When ZrVSn in P4/nmm, no. 129 is calculated with PBEsol, the mean atomic volume is 19.0 A^3/atom.

When Cd$_2$Mg$_2$SeTe$_3$ in P3m1, no. 156 is calculated with HSE03, the mean atomic volume is 32.8 A^3/atom.